Compound  Space group  System  experiment  Functional  Result
arsenopyrite-type FeAsSe  -  (001) surface, non-spin-polarized  -  r2SCAN  surface energy per unit area 1.0 J/m^2
Mn5AlB6  P2_1/m  -  -  r2SCAN  bulk modulus 224 GPa
Hf2NbC3  P6_3mc  (10-10) surface  -  r2SCAN  surface energy per unit area 2.2 J/m^2
Ba5Au6  Cmmm  (131) surface  -  r2SCAN  vacuum work function 2.5 eV
Ni2Zn3  I4/mmm  -  -  r2SCAN  D_calc 8.60 g/cm^3; energy relative to competing phases 32 meV/atom; atomization energy per atom 2.95 eV/atom; electronic density of states at the Fermi level N(E_F) 0.32 per eV per atom
ZrIr  Pmma  -  -  r2SCAN  enthalpy of formation -1.0 eV/atom
C15 YCo2  -  (311) surface  -  r2SCAN  surface energy per unit area 1.5 J/m^2
IrPt3Sn4  P-3m1  -  -  r2SCAN  average volume per atom 20 Å^3/atom
CaO2  I4/mmm  -  -  a learned potential, harmonic, on a structure that the potential relaxed and DFT didn't  lowest Γ-point optical phonon frequency from a machine-learned potential (negative if imaginary) 27 cm-1; MLIP highest zone-center phonon frequency without the non-analytical correction 901 cm-1; lowest vibrational wavenumber among modes that double the unit cell (machine-learned force field, negative when imaginary) -83 cm-1; wavenumber of the largest imaginary mode from a machine-learned force field (written as negative, 0 if absent) -83 cm-1; highest phonon frequency from a machine-learned interatomic potential 901 cm-1
Sr3IrO6  R-3c  (01-12) surface  -  r2SCAN  E_vac − E_VBM 3.3 eV
LiMg2GaTe4  I-42m  -  -  r2SCAN+rVV10  shear modulus 13 GPa; tensile modulus 36 GPa
Pt8Zn6Te  P4/mmm  -  -  r2SCAN  D_calc 14.99 g/cm^3; energy relative to competing phases 62 meV/atom; atomization energy per atom 4.27 eV/atom; electronic density of states at the Fermi level N(E_F) 0.26 per eV per atom
SnS2  P-3  -  SnS2 (P-3m1): cohesive energy = 3.49 eV per atom (heats of formation); SnS2 (berndtite, P-3m1): density = 4.5 g/cm³ (synthetic)  r2SCAN+rVV10  D_calc 4.23 g/cm^3; energy relative to competing phases 9 meV/atom; atomization energy per atom 3.72 eV/atom
ScHf6TiN10  Cm  -  -  r2SCAN  bulk modulus 249 GPa
Y11Ga20SbO48  C2  -  -  r2SCANh  average volume per atom 12 Å^3/atom
CsTh5Rh16Ge10As4  P4/mmm  -  -  r2SCAN  enthalpy of formation -0.8 eV/atom